DFT results

| Formula | Space group | Theory | Remark | Result |
|---|---|---|---|---|
| PbSnBeMgP4 | Aem2 | DFT-PBEsol | doubtful: the gap is so narrow that the bands may be inverted | directional harmonic mean hole mass ⟨1/mh*⟩⁻¹ 0.208 mₑ |
| AuRuP | F-43m | DFT (r2SCAN) | - | E_form 0.04 eV atom⁻¹ |